Simulation summary

Q: What does DFT (r2SCAN) give for bcc Mo symmetric tilt Σ9 (114)/[1-10] GB with Ti solute (one Mo atom replaced by solute per 0.84 nm² of GB, 2.1 Å from the boundary plane) (remark: this method missed its lab check)?
A: The solute segregation energy, referenced to a substitutional site in bulk Mo (negative values favour segregation) is 0.21 eV.